With DFT-PBEsol, we obtain for trigonal GaAlBN3 (P3m1) (under 5 GPa pressure) a hole mass (harmonic mean over directions) of 0.579 m_e. Calculations on wurtzite AlN (P63mc) (+1% uniaxial strain along [0001]) with GLLB-SC yield a hole mass (harmonic mean over directions) of 0.688 m_e. With DFT-PBE, we obtain for rhombohedral LaYScAlO6 (R3) (under biaxial strain of +0.8% in the (10-10) plane) (remark: doubtful) a hole mass (harmonic mean over directions) of 1.754 m_e. Calculations on orthorhombic MgZn2O3 (Imm2) (under 20 GPa pressure) with mBJ yield a hole mass (harmonic mean over directions) of 1.226 m_e. Calculations on Sn3GeO8 (C2/m) (-1.6% uniaxial strain along [010]) with DFT-PBEsol yield a hole mass (harmonic mean over directions) of 1.435 m_e, an energy relative to the unstrained cell of 3.113 meV/atom and a uniaxial stress, positive in tension of -5.316 GPa. With TPSS, we obtain for tetragonal Pb2HfTiO6 (P4mm) a hole mass (harmonic mean over directions) of 0.521 m_e. With DFT-PBE, we obtain for M'-type LuTaO4 (uniaxially strained by +1% along [010]) a hole mass (harmonic mean over directions) of 2.135 m_e. Calculations on monoclinic ordered Mg0.5Zn0.5O (Cm) (uniaxially strained by +1.2% along [010]) with TPSS (remark: doubtful) yield a hole mass (harmonic mean over directions) of 0.852 m_e. With GLLB-SC, we obtain for MgZnSi2N4 (P21) (remark: doubtful) a hole mass (harmonic mean over directions) of 1.506 m_e. With DFT-PBE, we obtain for tetragonal BaHfO2S (P4/mmm) (remark: doubtful) a hole mass (harmonic mean over directions) of 1.574 m_e. With PBE+D3(BJ), we obtain for monoclinic ZnSnO2 (P21/m) a hole mass (harmonic mean over directions) of 1.428 m_e. With DFT-PBEsol, we obtain for hexagonal BeLu2P2S (P-6m2) a hole mass (harmonic mean over directions) of 0.376 m_e. Calculations on Pb2ZrTiO6 (I4mm) with DFT (LDA) yield a hole mass (harmonic mean over directions) of 0.504 m_e. With DFT-PBEsol, we obtain for orthorhombic La2YScO6 (Amm2) (under 15 GPa pressure) (remark: doubtful) a hole mass (harmonic mean over directions) of 1.175 m_e. Calculations on rhombohedral ordered In1.5Ga0.5S3 (R3) with PBE+D3(BJ) yield a hole mass (harmonic mean over directions) of 0.681 m_e. With DFT (LDA), we obtain for Sc5AlN6 (R32) a hole mass (harmonic mean over directions) of 0.379 m_e. Calculations on a two-dimensional (2D) nanosheet of W2Mo2S5Se3 (uniaxial strain of +1.2% in the sheet plane, transverse to the shortest primitive vector) with MS2 (remark: doubtful) yield a hole mass (harmonic mean over directions) of 2.644 m_e. Calculations on In2GaAlO6 (P-6m2) (-1% biaxial strain in the (11-20) plane) with DFT-PBEsol (remark: doubtful) yield a hole mass (harmonic mean over directions) of 1.743 m_e. Calculations on anatase (TiO2) (under biaxial strain of +0.5% in the (110) plane) with GFN1-xTB (tight binding) (remark: doubtful) yield a hole mass (harmonic mean over directions) of 1.220 m_e. Experimentally, unstrained TiO2 (anatase, I41/amd) has a hole mass of 0.8 m_e. Calculations on CsPbClBr2 (P4/mmm) (-3% uniaxial strain along [100]) with DFT (LDA) yield a hole mass (harmonic mean over directions) of 0.100 m_e, an energy relative to the unstrained cell of 7.762 meV/atom and a uniaxial stress, positive in tension of -2.335 GPa. With rev-vdW-DF2, we obtain for trigonal GeBiSb3Te7 (P3m1) (under biaxial strain of -1.5% in the (0001) plane) (remark: doubtful: the gap is so narrow that the bands may be inverted) a hole mass (harmonic mean over directions) of 0.044 m_e. Calculations on Mg4TiSnO8 (F-43m) with DFT-PBEsol yield a hole mass (harmonic mean over directions) of 0.991 m_e, a shear modulus (Hill average) of 75.87 GPa, a Young's modulus (Hill average) of 195.9 GPa, an elastic constant C11 of 230.1 GPa and an elastic constant C12 of 119.2 GPa. With DFT-PBE, we obtain for rhombohedral InBN2 (R3m) a hole mass (harmonic mean over directions) of 0.309 m_e. With LAK, we obtain for Ca3AsSb (Pmm2) (+1% biaxial strain in the (001) plane) (remark: doubtful) a hole mass (harmonic mean over directions) of 1.704 m_e. With DFT (LDA), we obtain for Cu2O (Pn-3m) (+1.2% biaxial strain in the (001) plane) a hole mass (harmonic mean over directions) of 0.350 m_e, an energy relative to the unstrained cell of 0.434 meV/atom and a mean in-plane stress, positive in tension of 0.527 GPa. Measurements on unstrained Cu2O (Pn-3m) find a hole mass of 0.7 m_e. With DFT-PBE, we obtain for rutile-type CoF2 (remark: doubtful) a hole mass (harmonic mean over directions) of 4.653 m_e, a Poisson's ratio (Hill average) of 0.355, a transverse speed of sound in a polycrystal of 2.726 km/s and an elastic Debye temperature of 398.4 K. When CoF2 (P42/mnm) is measured, the Poisson's ratio is 0.347 (rutile, 298 K, Hill average from single-crystal elastic constants, ultrasonic pulse), the transverse speed of sound is 2.866 km/s (rutile, 298 K, isotropic Hill average from single-crystal elastic constants, ultrasonic pulse) and the Debye temperature is 422.5 K (rutile, 298 K, from elastic constants, from Hill average sound velocities at room temperature, ultrasonic pulse). With DFT-PBEsol, we obtain for monoclinic Si3CO8 (C2) (under biaxial strain of +1.5% in the (001) plane) a hole mass (harmonic mean over directions) of 2.208 m_e, an energy relative to the unstrained cell of 1.616 meV/atom and a mean in-plane stress, positive in tension of 1.445 GPa. Calculations on rhombohedral Ba2BiTaO6 with DFT-PBEsol (remark: doubtful) yield a hole mass (harmonic mean over directions) of 0.418 m_e. Calculations on vacancy-ordered double perovskite K2SnBr6 (Fm-3m) with DFT-r2SCAN (remark: doubtful) yield a hole mass (harmonic mean over directions) of 1.123 m_e. Calculations on orthorhombic ordered Ge0.3Si0.7 (Imm2) (under biaxial strain of -1.5% in the (001) plane) with rVV10 yield a hole mass (harmonic mean over directions) of 0.180 m_e. With DFT (LDA), we obtain for W3MoTe8 (P-6m2) (+1.5% biaxial strain in the (0001) plane) a hole mass (harmonic mean over directions) of 1.129 m_e. Calculations on trigonal ordered Ga0.75Al0.25As (P3m1) (under 4 GPa pressure) with DFT (LDA) yield a hole mass (harmonic mean over directions) of 0.166 m_e.